DFT results

Compound  Symmetry  System  Theory  Remark  Result
baddeleyite-type hafnium(IV) oxide  -  Cu_i defect, charge +2, spin 1/2, about Ci symmetry, nucleus: Hf with 7 O at 2.03 to 2.25 Å, 3.78 Å from the atom with the most spin, mean of 2 alike  PBEsol on HSE06 geometries  -  spin density integrated over the atom's Voronoi cell 0.003 electrons
elemental silicon  -  Mg_Si defect, charge +1, spin 3/2, about Td symmetry, nucleus: Si with 4 Si at 2.35 to 2.36 Å, 5.93 Å from the atom with the most spin, mean of 12 alike  PBEsol on HSE06 geometries  a mean over unlike nuclei or directions  spin density integrated over the atom's Voronoi cell 0.033 electrons
α-quartz silicon(IV) oxide  -  F_i-Sn_Si complex, charge 0, spin 1/2, about C1 symmetry, nucleus: F with 1 Sn at 2.02 Å and 1 O at 2.06 Å, part of the defect, 2.06 Å from the atom with the most spin  PBEsol on HSE06 geometries  HSE06, which gave the structure, may spread the hole too far  spin density integrated over the atom's Voronoi cell 0.294 electrons
zinc-blende SiGe  F-43m  vacancy of Si, an ordered alloy, charge -2, spin 1, about C3v symmetry, nucleus: Si with 4 Ge at 2.40 to 2.44 Å, 2.44 Å from the atom with the most spin, mean of 6 alike  DD-PBE0 on HSE06 geometries  the ground state is unsure  spin density integrated over the atom's Voronoi cell 0.057 electrons
beta-Si3N4  P63/m  C on N's site next to P on Si's site, charge -1, spin 1/2, on the N site with 3 Si at a mean 1.74 Å, about Cs symmetry, nucleus: P with 1 C at 1.71 Å and 3 N at 1.73 to 1.82 Å, part of the defect and with the most spin  PBEsol on HSE06 geometries  this charge is never the stable one  spin density integrated over the atom's Voronoi cell 0.357 electrons
hafnium zirconate  Pc  V_Hf defect, polar orthorhombic phase, Hf and Zr in alternate (001) planes, charge -3, spin 1/2, about C1 symmetry, nucleus: Hf with 7 O at 2.02 to 2.24 Å, 2.11 Å from the atom with the most spin  r2SCAN on HSE06 geometries  this charge is never the stable one  spin density integrated over the atom's Voronoi cell -0.012 electrons
4H-carborundum  P63mc  Cu_Si defect, 4H polytype, charge -1, spin 1, on the hexagonal site of Si, about C3v symmetry, nucleus: C with 4 Si at 1.88 to 1.89 Å, 4.8 Å from the atom with the most spin, mean of 3 alike  r2SCAN on HSE06 geometries  not fully relaxed  spin density integrated over the atom's Voronoi cell 0.016 electrons
sinoite (disilicon dinitride oxide)  -  V_N-F_O complex, charge +1, spin 1/2, about C1 symmetry, nucleus: F with 1 Si at 1.66 Å, part of the defect, 3.23 Å from the atom with the most spin  HSE06  this charge is never the stable one  spin density integrated over the atom's Voronoi cell 0.018 electrons; integrated s spin density inside the atomic PAW sphere 0.001 electrons; p-projected spin magnetization within the atom's PAW sphere 0.006 electrons